Calculated properties

HSE06 on r2SCAN geometries gives an O atom (bonded to 2 In and 2 Zn; to 1 In and 2 Zn without the defect; 3.43 Å from the defect) at interstitial H (charge -1; as a hydroxyl; nearest metals Zn at 2.4 Å, Zn at 2.5 Å, Zn at 2.6 Å, In at 3.1 Å and Ga at 3.3 Å) in a-InGaZnO<sub>4</sub> (low density, 5.24 g/cc) (remark: such values missed their lab check; a learned potential made the glass; metals trap two of the electrons, and in HSE06 such forms are almost never as stable as charge +1; includes a lasting rearrangement of the glass; the sign means little, as η is near 1) a C_Q (e²qQ/h) of ¹⁷O of -3.74 MHz.

LAK on r2SCAN geometries predicts that an O atom (bonded to 2 In and 1 Ga; 2.94 Å from the defect) at interstitial H (charge -1; as H on metal; nearest metals Ga at 1.6 Å, Ga at 2.5 Å, Ga at 2.5 Å, In at 2.9 Å and Ga at 3.2 Å) in amorphous In-Ga oxide (In:Ga = 1:1) (remark: such values missed their lab check; a learned potential made the glass; usually not the lowest form at this charge) has a C_Q (e²qQ/h) of ¹⁷O of 4.67 MHz.

HSE06 on r2SCAN geometries gives an O atom (bonded to 2 In and 1 Ga at 1.84 to 2.15 Å) (the lower in coupling of 2 such) in amorphous indium gallium oxide with an atomic In:Ga ratio of 3:1 (defect-free, quenched sample 3) (remark: such values missed their lab check; a learned potential made the glass) a C_Q (e²qQ/h) of ¹⁷O of 3.42 MHz.

DFT-r2SCAN predicts that an O atom (bonded to 2 In, 1 Ga and 1 Zn; 3.23 Å from the defect) at an O vacancy holding one H (charge -1; as H on metal; the missing O was bonded to 1 In, 1 Ga and 2 Zn; nearest metals Ga at 1.5 Å, In at 1.9 Å, Zn at 2.2 Å, In at 3.0 Å and In at 3.6 Å) in amorphous In-Ga-Zn oxide (In:Ga:Zn = 2:1:2) (remark: such values missed their lab check; a learned potential made the glass; metals trap two of the electrons, and in HSE06 such forms are almost never as stable as charge +1) has a C_Q (e²qQ/h) of ¹⁷O of 3.17 MHz and a η (EFG) of 0.77.

HSE06 on r2SCAN geometries gives an O atom (bonded to 3 Ga; 3.12 Å from the defect) at an O vacancy holding one H (charge -1; as H on metal; the missing O was bonded to 3 Ga; nearest metals Ga at 1.3 Å, Ga at 1.6 Å, Ga at 2.6 Å, Ga at 3.5 Å and Ga at 3.5 Å) in a-Ga<sub>2</sub>O<sub>3</sub> (remark: such values missed their lab check; a learned potential made the glass; metals trap two of the electrons, and in HSE06 such forms are almost never as stable as charge +1) a C_Q (e²qQ/h) of ¹⁷O of 4.75 MHz.

r2SCAN with semicore states gives an O atom (bonded to 1 In and 3 Zn at 1.98 to 2.14 Å) in amorphous indium zinc oxide with an atomic In:Zn ratio of 1:3 (defect-free, quenched sample 4) (remark: such values missed their lab check; a learned potential made the glass) a C_Q (e²qQ/h) of ¹⁷O of -2.41 MHz.

HSE06 on r2SCAN geometries gives an O atom (bonded to 3 In; 3.05 Å from the defect) at an O vacancy holding one H (charge +1; as H on metal; the missing O was bonded to 2 In and 1 Zn; nearest metals In at 2.0 Å, Zn at 2.1 Å, In at 2.1 Å, Ga at 3.5 Å and In at 3.5 Å) in amorphous phase of In-Ga-Zn-O with 4:2:3 cation stoichiometry (remark: such values missed their lab check; a learned potential made the glass) a C_Q (e²qQ/h) of ¹⁷O of 3.17 MHz.

LAK on r2SCAN geometries predicts that an O atom (bonded to 1 Ga and 3 Zn; to 1 Ga and 2 Zn without the defect; 2.69 Å from the defect) at an O vacancy (charge 0; the missing O was bonded to 1 In, 1 Ga and 1 Zn; nearest metals Zn at 1.5 Å, Ga at 1.6 Å, In at 2.5 Å, Ga at 3.1 Å and Ga at 3.1 Å) in amorphous phase of In-Ga-Zn-O with 1:3:2 cation stoichiometry (remark: such values missed their lab check; a learned potential made the glass) has a C_Q (e²qQ/h) of ¹⁷O of 3.24 MHz.

HSE06 on r2SCAN geometries gives an O atom (bonded to 1 In and 2 Ga at 1.81 to 2.32 Å) in amorphous indium gallium oxide with an atomic In:Ga ratio of 1:5 (defect-free, quenched sample 1) (remark: such values missed their lab check; a learned potential made the glass) a C_Q (e²qQ/h) of ¹⁷O of 5.46 MHz.

DFT-r2SCAN gives an O atom (bonded to 3 In; 3.14 Å from the defect) at interstitial H (charge +1; as a hydroxyl; nearest metals In at 2.6 Å, Zn at 2.6 Å, In at 2.7 Å, In at 3.1 Å and In at 3.2 Å) in amorphous In-Zn oxide (In:Zn = 2:1) (remark: such values missed their lab check; a learned potential made the glass; includes a lasting rearrangement of the glass) a C_Q (e²qQ/h) of ¹⁷O of -4.41 MHz and a η (EFG) of 0.66.

DFT-r2SCAN predicts that an O atom (bonded to 1 Ga and 3 Zn at 1.87 to 2.21 Å) in amorphous phase of In-Ga-Zn-O with 1:3:6 cation stoichiometry (defect-free, quenched sample 3) (remark: such values missed their lab check; a learned potential made the glass; the sign means little, as η is near 1) has a C_Q (e²qQ/h) of ¹⁷O of 3.28 MHz and a η (EFG) of 0.96.

DFT-r2SCAN gives an O atom (bonded to 1 In, 1 Ga and 1 Zn; to 2 In, 1 Ga and 1 Zn without the defect; 2.60 Å from the defect) at an O vacancy holding two H (charge +2; as one H on metal and a hydroxyl; the missing O was bonded to 2 In and 1 Ga; nearest metals Ga at 1.7 Å, In at 2.1 Å, Zn at 3.2 Å, In at 3.3 Å and Zn at 3.4 Å) in amorphous phase of In-Ga-Zn-O with 5:1:6 cation stoichiometry (remark: such values missed their lab check; a learned potential made the glass) a C_Q (e²qQ/h) of ¹⁷O of 4.50 MHz and a η (EFG) of 0.39.